DFT results

Crystal, System, Functional, Remark, Result
hydrogenated amorphous silicon carbide (SiC:H) with 42% H (modelled as Si40C44H60), "reaction Si-CH3 + HBr → Si-Br + CH4 of one molecule with one Si-CH3 bond, mean over 3 typical bonds", r2SCAN+rVV10, "barely checked against measurements; the glass is a bond-switching model; probably about 0.2 eV too low, to judge by coupled cluster on molecules", ΔE‡ (relative to the separated gas molecule and glass) 1.53 eV; reaction barrier measured from the molecule's most stable state beside the bond 1.42 eV
ZrO2 in non-crystalline form, "reaction Zr-O + CH3OH → Zr-OCH3 + H-O of one molecule with one Zr-O bond, one 2.18 Å Zr–O bond selected for low product energy, attacked Zr with 6 O neighbours, leaving O with 4 Zr neighbours at 100°, 103° and 106° to the bond", r2SCAN on r2SCAN+rVV10 geometries, "barely checked against measurements; a learned potential made the glass; other bonds change too; probably about 0.2 eV too low, to judge by coupled cluster on molecules; the search is unsure in glasses with a metal; the attacked bond doesn't fully break", ΔE‡ (relative to the separated gas molecule and glass) 2.28 eV; reaction barrier measured from the molecule's most stable state beside the bond 1.43 eV
amorphous silicon oxyfluoride (SiOF) whose F atomic fraction is 7% (represented by Si36F8O68), "reaction Si-F + H2S → Si-SH + HF of one molecule with one Si-F bond, r(Si–F) = 1.58 Å, one bond selected for low E_TS, attacked Si CN = 1 (F) + 3 (O), leaving F CN = 1 (Si)", PBE0-D3(BJ) on r2SCAN+rVV10 geometries, "barely checked against measurements; the glass is a bond-switching model; probably about 0.2 eV too low, to judge by coupled cluster on molecules", ΔE‡ (relative to the separated gas molecule and glass) 1.56 eV; reaction barrier measured from the molecule's most stable state beside the bond 2.07 eV
SnO2 in non-crystalline form, "reaction Sn-O + H2 → Sn-H + H-O of one molecule with one Sn-O bond, at one typical bond", PBE0-D3(BJ) on r2SCAN+rVV10 geometries, "barely checked against measurements; a learned potential made the glass; probably about 0.2 eV too low, to judge by coupled cluster on molecules; the search is unsure in glasses with a metal; reducing the cations instead may be far more favourable; many such bonds gave no path; the attacked bond doesn't fully break", ΔE‡ (relative to the separated gas molecule and glass) 2.13 eV
clean InN(0001) with a 2×2 In-adatom reconstruction, "reaction GeH4(g) → GeH3* + H* (dissociative adsorption; GeH3 goes to the In rest atom and H to the In adatom) at an adatom and the nearest rest atom (bare In and bare In), 1.30 nm² simulation cell", HSE06-D3(BJ)//r2SCAN+rVV10, r2SCAN+rVV10 missed its lab check on barriers; the path was followed in a higher electronic state, TS energy vs. separated reactants 0.10 eV
GeO2 in non-crystalline form, "reaction Ge-O + NH3 → Ge-NH2 + H-O of one molecule with one Ge-O bond, d(Ge–O) = 1.76 Å for one typical bond, attacked Ge: O at 1.74, 1.75, 1.76, 1.77 Å, leaving O: 2 Ge, angle to the bond 126°", r2SCAN+rVV10, "barely checked against measurements; a learned potential made the glass; other bonds change too; probably about 0.2 eV too low, to judge by coupled cluster on molecules; the highest of 2 saddles; the attacked bond doesn't fully break; a higher saddle may lie on the way", ΔE‡ (relative to the separated gas molecule and glass) 0.76 eV
(0001) face of beta-Si3N4 carrying 6.0 NH2 and 6.0 NH groups per square nanometer, "etch step (*N)2SnF2 + HF(g) + H2O(g) → (*N)SnF3···*NH + H2O(g) (HF adding across the Sn-N back bond, with H2O as the proton's relay; once the site has reacted with 1 HF; Sn in place of the reacting Si atom; the site also has a dative bond to *NH2), lateral cell size: 1.50 nm²", HSE06-D3(BJ)//r2SCAN+rVV10, r2SCAN+rVV10 missed its lab check on barriers, "E_TS (relative to separated reactants) -0.55 eV; E(TS) − E(adsorbed products) 0.77 eV; ΔE_overall (maximum of later-state minus earlier-state energy, incl. desorption) 0.78 eV"
amorphous GeSe2, "reaction Se-Se + H2S → Se-SH + H-Se of one molecule with one Se-Se bond, mean over 3 typical bonds", r2SCAN on r2SCAN+rVV10 geometries, "barely checked against measurements; a learned potential made the glass; probably about 0.2 eV too low, to judge by coupled cluster on molecules; many such bonds gave no path; a higher saddle may lie on the way; at some sites a higher saddle may lie on the way", ΔE‡ (relative to the separated gas molecule and glass) 1.78 eV; reaction barrier measured from the molecule's most stable state beside the bond 1.77 eV